{"compound": "umangite (Cu₃Se₂)", "system": "(1 0 0) face, 6.2 Å film", "method": "DFT-PBEsol", "surface energy γ [J/m^2]": 1.2}
{"compound": "BAlAsSb(112̄0) surface", "space_group": "No. 160", "system": "7.8 Å film", "method": "DFT (r2SCAN)", "E_vac − E_CBM [eV]": 4.3}